Computed values

crystal, space group, theory, volume per atom [Å³ per atom]
Hf5AuSb3, P63/mcm, r2SCAN, 20.9